Simulation summary

compound	symmetry	functional	magnetic moment [μB per atom]
potassium hexafluorotechnetate(IV)	No. 136	r²SCAN	0.33